Computed values

At the r²SCAN level, near-interfacial V_O defect with one Cl atom added, a-HfO2 on a-SiO2 (0.3 Å into the amorphous HfO2 from interface 1) (remark: one site in one model; a lower structure may be missing; not checked against measurements) shows a binding energy (positive if bound) relative to a free Cl atom (Fermi level at the VBM of amorphous HfO2) of 1.34 eV and a binding energy (positive if bound) relative to a free Cl atom (Fermi level at mid-gap of amorphous HfO2) of 3.56 eV.

At the HSE level, an N vacancy with added Cl near the interface of Si2N2O on Si(001) (0.2 Å into the Si from interface 1) (remark: one site in one model; not checked against measurements) shows a binding energy (positive if bound) relative to a free Cl atom (charge 0 before and after) of 1.93 eV and a binding energy (positive if bound) relative to a free Cl atom (Fermi level at the CBM of Si) of 1.56 eV.

According to r²SCAN, a silicon dangling bond back-bonded to three N atoms with an Cl atom added, near the interface of Si3N4 on the polar faces of Al0.25Ga0.75N (5.1 Å into the amorphous Si3N4 from interface 2, the N face, (000-1), of Al0.25Ga0.75N against Si3N4) (remark: one site in one model; the site was built around H, so may be tight; a lower structure may be missing; not checked against measurements) has a binding energy (positive if bound) relative to a free Cl atom (charge 0 before and after) of 3.73 eV, a binding energy (positive if bound) relative to a free Cl atom (Fermi level at the VBM of Al0.25Ga0.75N) of 2.51 eV, a binding energy (positive if bound) relative to a free Cl atom (Fermi level at mid-gap of Al0.25Ga0.75N) of 3.73 eV and a binding energy (positive if bound) relative to a free Cl atom (Fermi level at the CBM of Al0.25Ga0.75N) of 3.48 eV.

At the HSE level, a complex of added Cl and an As dangling bond (back bonds to two Ga and one In) in the vicinity of the Al2O3–In0.5Ga0.5As(110) interface (1.0 Å into the In0.5Ga0.5As from interface 2, the lower (110) face of In0.5Ga0.5As against Al2O3) (remark: one site in one model; the site was built around H, so may be tight; a lower structure may be missing; the passivant doesn't stay bonded at the defect; the defect moves or rebonds away from this site; not checked against measurements) shows a binding energy (positive if bound) relative to a free Cl atom (charge -1 before and after) of 0.31 eV.

According to HSE, an N vacancy with added Cl near the interface of SiO2 on the polar faces of GaN (1.3 Å into the GaN from interface 1, the Ga face, (0001), of GaN against SiO2) (remark: one site in one model; the defect moves or rebonds away from this site; includes a wider rearrangement of the stack; not checked against measurements) has a binding energy (positive if bound) relative to a free Cl atom (charge 0 before and after) of 2.12 eV and a binding energy (positive if bound) relative to a free Cl atom (Fermi level at the CBM of GaN) of 1.93 eV.

According to HISS, a regular Si-Si bond with added Cl near the interface of SiO2 on Si(001) (model 3) (1.6 Å into the Si from interface 1) (remark: one site in one model; the passivant doesn't stay bonded at the defect; its depth differs with its charge; not checked against measurements) has a binding energy (positive if bound) relative to a free Cl atom (Fermi level at the CBM of Si) of 1.79 eV.

According to r²SCAN, the Si_2Ge≡Ge• dangling bond with added Cl, near the SiO2/relaxed Si0.5Ge0.5(001) interface (0.5 Å into the Si0.5Ge0.5 from interface 2) (remark: one site in one model; the site was built around H, so may be tight; a lower structure may be missing; not checked against measurements) has a binding energy (positive if bound) relative to a free Cl atom (charge 0 before and after) of 3.42 eV, a binding energy (positive if bound) relative to a free Cl atom (Fermi level at the VBM of Si0.5Ge0.5) of 3.34 eV, a binding energy (positive if bound) relative to a free Cl atom (Fermi level at mid-gap of Si0.5Ge0.5) of 3.04 eV and a binding energy (positive if bound) relative to a free Cl atom (Fermi level at the CBM of Si0.5Ge0.5) of 2.74 eV.

At the HISS level, an Cl-decorated N vacancy near the SiO2/Si3N4 interface (1.1 Å into the amorphous SiO2 from interface 1) (remark: one site in one model; the defect moves or rebonds away from this site; its rebonding leaves an atom further out short of a bond; not checked against measurements) shows a binding energy (positive if bound) relative to a free Cl atom (charge 0 before and after) of 0.77 eV, a binding energy (positive if bound) relative to a free Cl atom (Fermi level at the VBM of amorphous Si3N4) of 3.50 eV, a binding energy (positive if bound) relative to a free Cl atom (Fermi level at mid-gap of amorphous Si3N4) of 0.77 eV and a binding energy (positive if bound) relative to a free Cl atom (Fermi level at the CBM of amorphous Si3N4) of -0.87 eV.

At the HSE level, an O vacancy with added Cl near the interface of HfO2 on Si(001) (0.3 Å into the amorphous HfO2 from interface 1, the upper (001) face of Si against HfO2) (remark: one site in one model; the defect moves or rebonds away from this site; a nearby site is lower; includes a wider rearrangement of the stack; not checked against measurements) shows a binding energy (positive if bound) relative to a free Cl atom (Fermi level at the VBM of Si) of 4.33 eV, a binding energy (positive if bound) relative to a free Cl atom (Fermi level at mid-gap of Si) of 3.76 eV and a binding energy (positive if bound) relative to a free Cl atom (Fermi level at the CBM of Si) of 3.20 eV.